Calculated properties

- amorphous phase of In-Ga-Zn-O with 1:3:2 cation stoichiometry, 13 O atoms (those within 4 Å of the defect) at an O vacancy (charge 0; the missing O was bonded to 2 Ga and 2 Zn; nearest metals Zn at 1.5 Å, Ga at 1.5 Å, Zn at 2.3 Å, Ga at 2.3 Å and Ga at 3.5 Å): DFT-r2SCAN (remark: not checked against measurements; a learned potential made the glass) average defect-induced change in the initial-state O 1s binding energy of the same atoms -0.04 eV
- clean AlN(000-1) 2x2, Al adatom model, reaction Al(CH3)3(g) → Al(CH3)2* + CH3* (dissociative adsorption; Al(CH3)2 goes to the N rest atom and CH3 to the Al adatom) at an adatom and the nearest rest atom (bare Al and bare N), periodic surface cell, 1.00 nm²: rev-vdW-DF2//r2SCAN+rVV10 (remark: r2SCAN+rVV10 missed its lab check on barriers) Ea (relative to the adsorbed state) 0.08 eV, transition state energy with respect to the isolated reactants -3.05 eV
- Al2O3 on Ga-terminated GaAs(001), O atom (bonded to 1 Al at 1.78 Å and 2 Ga at 1.87 to 2.08 Å; 2.1 Å from the defect's centre; 0.4 Å into the amorphous Al2O3 from the interface) at a Ga dangling bond (backed by two As and one O) (charge -1; 0.1 Å into the GaAs from the interface) in a stack: HSE06 ΔSCF (remark: atoms' shifts narrowly missed their lab check; one small model of the interface) core-level shift (CLS) of O 1s from its mean binding energy inside the pristine (defect-free) amorphous Al2O3 -2.12 eV
- alpha-alumina (R-3c, no. 167), Ag interstitial, overall spin moment 0 μB when the defect charge is +1, 1 μB when it is 0: HISS (remark: the same atoms are lower as another defect; one charge is never the lowest (negative U); this method missed its lab check) (+1/0) charge transition level above the VBM 7.67 eV, (+1/0) charge transition level below the CBM 1.77 eV
- zircon-type hafnium silicate, Si–H complex (Si_Hf–H_i), charge 0, spin 1/2, about C1 symmetry, nucleus: O with 1 Si at 1.61 Å and 1 Hf at 2.15 Å, 2.54 Å from the atom with the most spin: r2SCAN on HSE06 geometries (remark: this charge is never the stable one; the sign means little, as η is near 1) ¹⁷O quadrupole coupling constant -2.24 MHz
- interstitial F near the interface of SiO2 on Si(001) (model 2), 1.3 Å into the Si from interface 1, bonded to 2 Si at charge +1, bonded to 1 Si at charge -1: DFT-HSE06 (remark: one site in one model; the defect moves or rebonds away from this site; this method missed its lab check) isotropic Si-29 hyperfine coupling constant of the atom with the largest spin density, charge state 0 -300.1 MHz
- thermal ALD of Mo on Mo(110) from MoCp(CO)2(NO), then N2O, doses: 10 Pa for 2 s then 100 Pa for 10 s, with 5 s purges: a mean-field microkinetic model on rev-vdW-DF2 (worse than guessing on published processes) (remark: this model missed its lab check; the model has no sink for the precursor's carbon, so any that stays limits growth; saturation is unsure, as dense layers rebuild the surface; self-limited growth, with solid MoO2 favoured; the cycles swing, perhaps falsely, and their mean is taken) net Mo growth per cycle at 400 °C 0.25 atoms/nm²
- gas-phase ligand exchange Zr(N(CH3)2)4 + SiH2Cl2 → Zr(N(CH3)2)3Cl + SiH2ClN(CH3)2: PW6B95-D3(BJ)//ωB97X-D3(BJ) (remark: not checked against measurements) 298 K reaction enthalpy -100.7 kJ mol⁻¹
- the second intermediate in the aqueous cleavage of the Si-O bond of Si(OH)3-OB(OH)2 (a cluster model of borosilicate glass) by HF with H3PO4, 3 further explicit waters, etchant at 1 mol/L, its parts already together, associative path; at this point: adduct: ωB97M-V/SMD//B3LYP-D4 Si–O(leaving group) Wiberg bond index 0.47, IAO-derived charge of the silicon center 1.93 e, leaving O atom charge (IAO) -0.83 e, WBI(Si–F, new bond) 0.50
- ordered Hf0.5Zr0.5O2 (Pc, no. 7), Ag substituting for Hf, overall spin moment 0 μB when the defect charge is -1, 1 μB when it is -2: DFT-r2SCAN (remark: the host also self-traps holes; such energies were too low in their lab check) vertical luminescence energy for valence-band hole capture, initial defect charge -2 0.49 eV, optical ionization energy (vertical) for hole detrapping from charge -1 2.26 eV
- amorphous In-Ga-O with In:Ga = 1:1, In atom (bonded to 6 O at 2.11 to 2.28 Å), quenched sample no. 7, free of defects: DFT-r2SCAN (remark: such values missed their lab check, which had only other elements; a learned potential made the glass) ¹¹⁵In NQCC (C_Q) 112 MHz, η (EFG) 0.35
- amorphous phase of In-Ga-Zn-O with 3:2:1 cation stoichiometry, O atom (of those within 4 Å) whose 1s level changes most at interstitial H (charge -1): DFT-r2SCAN (remark: such values missed their lab check; a learned potential made the glass; some sites aren't minima in HSE06; some sites include a lasting rearrangement of the glass; most sites probably have a lower form) unsigned ¹⁷O QCC (C_Q), avg. of the 6 O(3 In, 1 Zn) sites 2.19 MHz
- amorphous In-Ga-O with In:Ga = 3:1, O atom (bonded to 4 In; 2.76 Å from the defect) (the lower in coupling of 2 such) at an O vacancy holding one H (charge +1; as H on metal; the missing O was bonded to 4 In; nearest metals In at 2.0 Å, In at 2.2 Å, In at 2.4 Å, In at 2.6 Å and In at 3.3 Å): HSE06 on r2SCAN geometries (remark: such values missed their lab check; a learned potential made the glass) C_Q(¹⁷O) -3.23 MHz
- interstitial C atom close to the interface between Al2O3 and 4H-SiC(0001), 3.6 Å into the 4H-SiC from interface 2, the C face, (000-1), of 4H-SiC against Al2O3, bonded to 1 C + 3 Si at charge +2, bonded to 1 C + 3 Si at charge -2: DFT-HSE06 (remark: one site in one model; this method missed its lab check) isotropic C-13 hyperfine parameter of the atom with the largest spin population, charge +1 90.5 MHz
- gaseous CF2I, name: difluoroiodomethyl radical: binary-encounter-Bethe (BEB) theory on G0W0 levels//ωB97X-D3(BJ) (remark: not checked against measurements) Maxwell-averaged electron ionisation rate coefficient ⟨σv⟩ at Te = 2 eV 2.5e-16 m³/s, Maxwell-averaged electron ionisation rate coefficient ⟨σv⟩ at Te = 3 eV 2e-15 m³/s, Maxwell-averaged electron ionisation rate coefficient ⟨σv⟩ at Te = 5 eV 1.2e-14 m³/s, Maxwell-averaged electron ionisation rate coefficient ⟨σv⟩ at Te = 10 eV 6.1e-14 m³/s
- gaseous As(SiH3)2, name: bis(silyl)arsenic: G0W0@ωB97X-D3(BJ)//ωB97X-D3(BJ) (remark: not checked against measurements) binding energy of occupied level 1 counted down from the HOMO, degenerate levels counted once 9.0 eV, binding energy of occupied level 2 counted down from the HOMO, degenerate levels counted once 9.6 eV, binding energy of occupied level 3 counted down from the HOMO, degenerate levels counted once 10.0 eV, binding energy of occupied level 4 counted down from the HOMO, degenerate levels counted once 10.3 eV, binding energy of occupied level 5 counted down from the HOMO, degenerate levels counted once 10.6 eV, binding energy of occupied level 6 counted down from the HOMO, degenerate levels counted once 12.5 eV